Calculated properties

formula & space group & case & theory & remark & result \\
\hline
La2Zr2O5Se2 & I4/mmm, #139 & - & r2SCAN + SOC & - & Seebeck coefficient α at 900 K without doping -122 μV/K \\
MgNiO3 & R-3 & holes & HSE06 + SOC & The holes are so heavy that they may hop rather than move in bands, which the calculation assumes & 600 K Seebeck coefficient when doped to 1e+18 carriers per cubic centimeter 907 μV/K; 600 K Seebeck coefficient when doped to 1e+19 carriers per cubic centimeter 709 μV/K; 600 K Seebeck coefficient when doped to 1e+20 carriers per cubic centimeter 510 μV/K; 600 K Seebeck coefficient when doped to 1e+21 carriers per cubic centimeter 312 μV/K \\
pyrite-type PtAs2 & - & r²SCAN-relaxed geometry & G₀W₀@PBE & - & theoretical smallest valence-to-conduction band separation at the same k-point 1.08 eV \\
BaAg2Au2 & I4/mmm, #139 & - & r2SCAN meta-GGA & - & principal EFG component V_zz at the Au site -28.4 ×10²¹ V/m²; Au quadrupolar asymmetry parameter η_Q 0.00; magnitude of e²qQ/h at the Au site 376 MHz; maximum gold nuclear quadrupole resonance (NQR) frequency 188 MHz \\